Calculations on ZnZr3N4 in I4/mmm with OFR2 yield an atomic volume of 11.6 A^3/atom.

With PBE0+SOC, we obtain for RbIn4I5 in I4/m (+2.25% biaxial strain in the (001) plane) a computed bandgap energy of 3.12 eV.